Simulation summary

Within r2SCAN, monoclinic InAl4P5 (indium aluminum phosphide) in Cm (remark: doubtful) is found to have an electron effective mass of 0.34 m0.
trigonal YHfNbO6 (yttrium hafnium niobium oxide) in P-31c was studied in PBEsol, where its electron effective mass equals 1.41 m0.
monoclinic FrAlS2 (francium aluminum sulfide) in C2/c was studied in r²SCAN+rVV10, where its electron effective mass equals 0.29 m0.
Within r2SCAN, tetragonal ScAl5N6 (scandium aluminum nitride) in P-4m2 is found to have an electron effective mass of 0.57 m0.
Within r2SCAN, tetragonal PtSeO4 in I-4 is found to have an electron effective mass of 0.66 m0.
Within LAK, monoclinic AcLaTl2Se4 (actinium lanthanum thallium selenide) in P2/m (remark: doubtful) is found to have an electron effective mass of 1.03 m0.
Within r2SCAN, monoclinic Ba2Ga4TeSe7 in Pm is found to have an electron effective mass of 0.37 m0.
Within PBEsol, tetragonal RbAg2H2F in I4/mmm (remark: doubtful) is found to have an electron effective mass of 0.51 m0.
Within MS-B86bl, trigonal NaInZrF6 (sodium indium zirconium fluoride) in P312 is found to have an electron effective mass of 1.33 m0.
orthorhombic MgCdHgS3 (magnesium cadmium mercury sulfide) in Imm2 was studied in r2SCAN, where its electron effective mass equals 0.17 m0.
Within r2SCAN, rhombohedral Na2PtI6 (sodium platinum iodide) in R-3 is found to have an electron effective mass of 1.57 m0.
Within r²SCAN+D3(BJ), Bi4O2S2TeSe in Cm is found to have an electron effective mass of 0.28 m0.